Simulation summary

adsorbed BHBr₂ on Mo(110) by r²SCAN+rVV10//rev-vdW-DF2 (remark: the same calculation in rev-vdW-DF2 missed its lab check on binding energies; some starts fell apart, so it may be short-lived) -> ΔG_ads (harmonic approximation, 200 °C, 10 Pa) -1.74 eV, ΔG_ads (harmonic approximation, 300 °C, 10 Pa) -1.48 eV, ΔG_ads (harmonic approximation, 400 °C, 10 Pa) -1.22 eV
MoBr3 adsorbed on Si-terminated tetragonal MoSi2(112) by r²SCAN+rVV10//rev-vdW-DF2 (remark: the same calculation in rev-vdW-DF2 missed its lab check on binding energies) -> ΔG_ads (harmonic approximation, 200 °C, 10 Pa) -3.59 eV, ΔG_ads (harmonic approximation, 300 °C, 10 Pa) -3.29 eV, ΔG_ads (harmonic approximation, 400 °C, 10 Pa) -3.00 eV
adsorbed CHCCHCHCCH on Ru(101̄1) by r²SCAN+rVV10//rev-vdW-DF2 (remark: the same calculation in rev-vdW-DF2 missed its lab check on binding energies) -> ΔG_ads (harmonic approximation, 200 °C, 10 Pa) -5.96 eV, ΔG_ads (harmonic approximation, 300 °C, 10 Pa) -5.63 eV, ΔG_ads (harmonic approximation, 400 °C, 10 Pa) -5.31 eV
adsorbed CHCCHCO on Rh(111) by r²SCAN+rVV10//rev-vdW-DF2 (remark: the same calculation in rev-vdW-DF2 missed its lab check on binding energies; the slab's lower magnetic state isn't used) -> ΔG_ads (harmonic approximation, 200 °C, 10 Pa) -3.10 eV, ΔG_ads (harmonic approximation, 300 °C, 10 Pa) -2.78 eV, ΔG_ads (harmonic approximation, 400 °C, 10 Pa) -2.46 eV